Computed values

Formula	Space group	Method	Remark	Highest Γ-point phonon frequency [1/cm]
trigonal C₄SiTaV₂	No. 156	GGA-PBEsol	without LO-TO splitting	737